Within HSE06 on r2SCAN geometries, an O atom (bonded to 1 In and 2 Ga at 1.82 to 2.36 Å) in amorphous indium gallium zinc oxide with an atomic ratio of In:Ga:Zn = 2:3:1 (quenched sample no. 3, free of defects) (remark: such values missed their lab check; a learned potential made the glass) is found to have a quadrupole coupling C_Q of ¹⁷O of 4.62 MHz. An O atom (bonded to 2 Ga and 1 Zn; 2.67 Å from the defect) at an O vacancy with one H 3.8 Å away (charge -1; as H on metal; the missing O was bonded to 2 Ga and 1 Zn; the metals nearest to the vacant site are Zn at 1.7 Å, Ga at 1.8 Å, Zn at 2.1 Å, Zn at 2.4 Å and Zn at 2.8 Å) in amorphous Ga-Zn oxide (Ga:Zn = 1:2) was studied in HSE06 on r2SCAN geometries (remark: such values missed their lab check; a learned potential made the glass; metals trap two of the electrons, and in HSE06 such forms are almost never as stable as charge +1), where its quadrupole coupling C_Q of ¹⁷O equals 4.31 MHz. Within HSE06 on r2SCAN geometries, an O atom (bonded to 1 In and 2 Ga at 1.83 to 2.12 Å) in amorphous indium gallium zinc oxide with an atomic ratio of In:Ga:Zn = 3:2:1 (quenched sample no. 6, free of defects) (remark: such values missed their lab check; a learned potential made the glass) is found to have a quadrupole coupling C_Q of ¹⁷O of 5.30 MHz. An O atom (bonded to 2 In and 1 Zn; to 3 In and 1 Zn without the defect; 2.78 Å from the defect) at an O vacancy (charge +2; the missing O was bonded to 1 In and 3 Zn; nearest metals Zn at 1.8 Å, Zn at 2.0 Å, In at 2.7 Å, Zn at 2.7 Å and In at 3.3 Å) in amorphous In-Zn oxide (In:Zn = 2:1) was studied in LAK on r2SCAN geometries (remark: such values missed their lab check; a learned potential made the glass), where its quadrupole coupling C_Q of ¹⁷O equals -2.36 MHz. Within LAK on r2SCAN geometries, an O atom (bonded to 3 In; 3.52 Å from the defect) at an O vacancy (charge 0; the missing O was bonded to 3 In and 1 Ga; nearest metals Ga at 1.7 Å, In at 1.9 Å, In at 2.4 Å, In at 2.9 Å and In at 3.5 Å) in amorphous indium gallium zinc oxide with an atomic ratio of In:Ga:Zn = 10:1:1 (remark: such values missed their lab check; a learned potential made the glass) is found to have a quadrupole coupling C_Q of ¹⁷O of 4.81 MHz. Within HSE06 on r2SCAN geometries, an O atom (bonded to 1 In, 1 Ga and 1 Zn; 2.98 Å from the defect) at interstitial H (charge -1; as a hydroxyl; nearest metals Zn at 2.5 Å, In at 2.6 Å, In at 2.7 Å, In at 2.7 Å and In at 2.7 Å) in melt-quenched amorphous InGaZnO$_{4}$ (quench rate 3 K/ps) (remark: such values missed their lab check; a learned potential made the glass; metals trap two of the electrons, and in HSE06 such forms are almost never as stable as charge +1; includes a lasting rearrangement of the glass) is found to have a quadrupole coupling C_Q of ¹⁷O of 5.48 MHz. Within r²SCAN, an O atom (bonded to 1 Ga and 2 Zn; 3.51 Å from the defect) at interstitial H (charge -1; as a hydroxyl; nearest metals Zn at 2.6 Å, Zn at 2.6 Å, Zn at 2.6 Å, Ga at 2.7 Å and Zn at 2.7 Å) in amorphous indium gallium zinc oxide with an atomic ratio of In:Ga:Zn = 1:3:6 (remark: such values missed their lab check; a learned potential made the glass; metals trap two of the electrons, and in HSE06 such forms are almost never as stable as charge +1; includes a lasting rearrangement of the glass) is found to have a quadrupole coupling C_Q of ¹⁷O of -4.94 MHz and a field-gradient asymmetry η of 0.80. An O atom (bonded to 4 In; 3.43 Å from the defect) at an O vacancy holding one H (charge +1; as H on metal; the missing O was bonded to 3 In; nearest metals In at 1.9 Å, In at 2.0 Å, In at 2.1 Å, In at 3.6 Å and In at 3.7 Å) in amorphous InZnO_x (In/Zn = 5/1) was studied in HSE06 on r2SCAN geometries (remark: such values missed their lab check; a learned potential made the glass), where its quadrupole coupling C_Q of ¹⁷O equals -1.62 MHz. Within HSE06 on r2SCAN geometries, an O atom (bonded to 3 In; 3.08 Å from the defect) at interstitial H (charge -1; as H on metal; nearest metals Ga at 1.7 Å, In at 1.9 Å, Ga at 3.0 Å, In at 3.2 Å and In at 3.4 Å) in amorphous InGaO_x (In/Ga = 2/1) (remark: such values missed their lab check; a learned potential made the glass; the structure isn't a minimum in HSE06; usually not the lowest form at this charge) is found to have a quadrupole coupling C_Q of ¹⁷O of 5.66 MHz. Within HSE06 on r2SCAN geometries, an O atom (bonded to 1 In and 2 Ga at 1.78 to 2.25 Å) in amorphous InGaO_x (In/Ga = 1/2) (quenched sample no. 4, free of defects) (remark: such values missed their lab check; a learned potential made the glass) is found to have a quadrupole coupling C_Q of ¹⁷O of 4.92 MHz. Within HSE06 on r2SCAN geometries, an O atom (bonded to 3 In at 2.06 to 2.19 Å) in amorphous In-Ga oxide (In:Ga = 3:1) (defect-free, quenched sample 6) (remark: such values missed their lab check; a learned potential made the glass) is found to have a quadrupole coupling C_Q of ¹⁷O of 5.44 MHz. An O atom (bonded to 4 Zn; 3.16 Å from the defect) at interstitial H (charge -1; as a hydroxyl; nearest metals Zn at 2.4 Å, In at 2.6 Å, In at 2.7 Å, Ga at 2.9 Å and Zn at 2.9 Å) in amorphous indium gallium zinc oxide with an atomic ratio of In:Ga:Zn = 1:1:2 was studied in r²SCAN (remark: such values missed their lab check; a learned potential made the glass; it may ionize in a larger cell; metals trap two of the electrons, and in HSE06 such forms are almost never as stable as charge +1; includes a lasting rearrangement of the glass), where its quadrupole coupling C_Q of ¹⁷O equals -2.82 MHz and its field-gradient asymmetry η equals 0.75. An O atom (bonded to 2 Ga and 1 Zn at 1.80 to 2.10 Å) (the higher in coupling of 2 such) in amorphous GaZnO_x (Ga/Zn = 2/1) (quenched sample no. 7, free of defects) was studied in r²SCAN (remark: such values missed their lab check; a learned potential made the glass), where its quadrupole coupling C_Q of ¹⁷O equals 5.05 MHz and its field-gradient asymmetry η equals 0.46. An O atom (bonded to 2 In and 3 Zn at 2.06 to 2.49 Å) in amorphous indium gallium zinc oxide with an atomic ratio of In:Ga:Zn = 3:1:1 (quenched sample no. 8, free of defects) was studied in r²SCAN (remark: such values missed their lab check; a learned potential made the glass), where its quadrupole coupling C_Q of ¹⁷O equals -2.18 MHz and its field-gradient asymmetry η equals 0.61. Within r²SCAN, an O atom (bonded to 3 Ga at 1.87 to 1.92 Å) (the higher in coupling of 2 such) in amorphous GaZnO_x (Ga/Zn = 5/1) (quenched sample no. 5, free of defects) (remark: such values missed their lab check; a learned potential made the glass) is found to have a quadrupole coupling C_Q of ¹⁷O of 5.26 MHz and a field-gradient asymmetry η of 0.49. An O atom (bonded to 2 Ga and 1 Zn at 1.82 to 1.96 Å) in amorphous GaZnO_x (Ga/Zn = 1/1) (quenched sample no. 3, free of defects) was studied in HSE06 on r2SCAN geometries (remark: such values missed their lab check; a learned potential made the glass), where its quadrupole coupling C_Q of ¹⁷O equals 4.65 MHz. Within LAK on r2SCAN geometries, an O atom (bonded to 3 In and 1 Zn; 3.20 Å from the defect) at interstitial H (charge -1; as a hydroxyl; nearest metals In at 2.4 Å, Zn at 2.5 Å, Zn at 2.5 Å, In at 2.6 Å and Zn at 3.4 Å) in amorphous InZnO_x (In/Zn = 1/2) (remark: such values missed their lab check; a learned potential made the glass; it may ionize in a larger cell; metals trap two of the electrons, and in HSE06 such forms are almost never as stable as charge +1) is found to have a quadrupole coupling C_Q of ¹⁷O of 2.91 MHz. Within LAK on r2SCAN geometries, an O atom (bonded to 3 In; 1.76 Å from the defect) at interstitial H (charge -1; as a hydroxyl; nearest metals In at 2.4 Å, In at 2.6 Å, In at 2.6 Å, In at 2.9 Å and In at 2.9 Å) in amorphous In$_{2}$O$_{3}$ (remark: such values missed their lab check; a learned potential made the glass; it may ionize in a larger cell; metals trap two of the electrons, and in HSE06 such forms are almost never as stable as charge +1; includes a lasting rearrangement of the glass) is found to have a quadrupole coupling C_Q of ¹⁷O of 4.85 MHz. Within LAK on r2SCAN geometries, an O atom (bonded to 1 In, 1 Ga and 1 Zn; 3.44 Å from the defect) at an O vacancy (charge +2; the missing O was bonded to 1 In, 1 Ga and 1 Zn; nearest metals Zn at 2.2 Å, In at 2.4 Å, Ga at 2.7 Å, Ga at 3.2 Å and Ga at 3.8 Å) in amorphous indium gallium zinc oxide with an atomic ratio of In:Ga:Zn = 1:4:1 (remark: such values missed their lab check; a learned potential made the glass) is found to have a quadrupole coupling C_Q of ¹⁷O of 5.55 MHz. Within HSE06 on r2SCAN geometries, an O atom (bonded to 2 In and 1 Ga at 1.84 to 2.13 Å) in amorphous InGaO_x (In/Ga = 1/1) (quenched sample no. 5, free of defects) (remark: such values missed their lab check; a learned potential made the glass) is found to have a quadrupole coupling C_Q of ¹⁷O of 5.73 MHz. Within HSE06 on r2SCAN geometries, an O atom (bonded to 3 In and 1 Zn; 1.85 Å from the defect) at an O vacancy (charge +2; the missing O was bonded to 2 In and 2 Zn; nearest metals In at 2.1 Å, Zn at 2.4 Å, In at 2.5 Å, Zn at 2.7 Å and Zn at 2.9 Å) in amorphous indium gallium zinc oxide with an atomic ratio of In:Ga:Zn = 5:1:3 (remark: such values missed their lab check; a learned potential made the glass; includes a lasting rearrangement of the glass) is found to have a quadrupole coupling C_Q of ¹⁷O of 2.65 MHz. Within LAK on r2SCAN geometries, an O atom (bonded to 1 In, 1 Ga and 1 Zn; to 2 In, 1 Ga and 1 Zn without the defect; 2.38 Å from the defect) at an O vacancy (charge +2; the missing O was bonded to 2 In and 1 Zn; nearest metals In at 2.3 Å, Zn at 2.6 Å, Zn at 2.8 Å, In at 2.9 Å and Zn at 3.2 Å) in amorphous indium gallium zinc oxide with an atomic ratio of In:Ga:Zn = 2:1:2 (remark: such values missed their lab check; a learned potential made the glass) is found to have a quadrupole coupling C_Q of ¹⁷O of 3.94 MHz. An O atom (bonded to 4 Zn; 2.77 Å from the defect) at interstitial H (charge -1; as a hydroxyl; nearest metals Zn at 2.2 Å, Zn at 2.4 Å, Zn at 2.4 Å, Zn at 2.4 Å and Zn at 2.8 Å) in amorphous GaZnO_x (Ga/Zn = 1/5) was studied in r²SCAN (remark: such values missed their lab check; a learned potential made the glass; it may ionize in a larger cell; metals trap two of the electrons, and in HSE06 such forms are almost never as stable as charge +1; includes a lasting rearrangement of the glass; the sign means little, as η is near 1), where its quadrupole coupling C_Q of ¹⁷O equals 1.49 MHz and its field-gradient asymmetry η equals 0.92. Within LAK on r2SCAN geometries, an O atom (bonded to 4 Zn; 3.03 Å from the defect) at interstitial H (charge -1; as a hydroxyl; nearest metals Zn at 2.4 Å, Zn at 2.6 Å, Zn at 2.7 Å, Zn at 2.9 Å and Zn at 3.0 Å) in amorphous InZnO_x (In/Zn = 1/5) (remark: such values missed their lab check; a learned potential made the glass; it may ionize in a larger cell; metals trap two of the electrons, and in HSE06 such forms are almost never as stable as charge +1) is found to have a quadrupole coupling C_Q of ¹⁷O of -2.13 MHz.